rhombohedral KTiS2 (potassium titanium sulfide) (space group R3m) was studied in TM, where its DOS within ~0.2 eV of E_F equals 0.745 states/eV per atom and its average Fermi velocity equals 2.644 10⁵ m/s. Within HISS, a film, in (100) orientation, of CaIrP (calcium iridium phosphide) (~8 Å thick, indexed on the ordered crystal's axes, outermost Ca replaced by Sr) is found to have a DOS within ~0.2 eV of E_F of 0.302 states/eV per atom, a spin polarization near E_F of 12.24 % and a highest spin magnetic moment among all atomic sites of 0.095 μ_B. the (100) orthorhombic intermetallic Ti3Ta surface (space group Imm2) (5.6 Å thick film) was studied in rev-vdW-DF2, where its DOS within ~0.2 eV of E_F equals 1.681 states/eV per atom. Within DFT-PBEsol, a film, in (001) orientation, of intermetallic Fe4Zn3 (~10 Å slab cut parallel to the {100} planes of the cubic parent structure) is found to have a DOS within ~0.2 eV of E_F of 0.824 states/eV per atom, a spin polarization near E_F of 26.75 % and a highest spin magnetic moment among all atomic sites of 2.217 μ_B. An ultrathin sheet of monoclinic PtPd3Se8 (platinum palladium selenide) (space group C2/m) (2L) was studied in rVV10, where its DOS within ~0.2 eV of E_F equals 0.413 states/eV per atom. Within DFT (r2SCAN), the (100) surface of Y8Al (space group I4/mmm) (10.4 Å film) is found to have a DOS within ~0.2 eV of E_F of 1.513 states/eV per atom. the (110) tetragonal intermetallic Pd4AuZn5 surface (space group P4/mmm) (8.1 Å thick film) was studied in MS-B86bl (remark: doubtful), where its DOS within ~0.2 eV of E_F equals 0.412 states/eV per atom. Ca2GaSi (space group Amm2) was studied in DFT-PBEsol, where its DOS within ~0.2 eV of E_F equals 0.329 states/eV per atom and its average Fermi velocity equals 4.129 10⁵ m/s. Within AM05, rhombohedral ScVO3 (scandium vanadium oxide) (space group R-3) is found to have a DOS within ~0.2 eV of E_F of 0.597 states/eV per atom, a spin polarization near E_F of 100 % and a highest spin magnetic moment among all atomic sites of 1.766 μ_B. Within DFT (LDA), the (11-20) surface of ZrV3C4 (space group R-3m) (4.5 Å film) is found to have a DOS within ~0.2 eV of E_F of 0.576 states/eV per atom. Within hybrid DFT (HSE06), Zr4NbPd3 (space group P4/mmm) is found to have a DOS within ~0.2 eV of E_F of 0.814 states/eV per atom. the (110) tetragonal intermetallic Au8Sn surface (space group I4/mmm) (12.5 Å thick film) was studied in DFT (LDA), where its DOS within ~0.2 eV of E_F equals 0.355 states/eV per atom.